Simulation summary

a collision-limit estimate on PBE0-D3(BJ) predicts that the gas-phase reaction Si(tBu)4 → Si(tBu)3 + tBu (remark: not checked against measurements) has a maximum possible log10 k∞ at 200 °C, k∞ in s⁻¹ of -6.3, a maximum possible log10 k∞ at 300 °C, k∞ in s⁻¹ of -1.3 and a maximum possible log10 k∞ at 400 °C, k∞ in s⁻¹ of 2.1.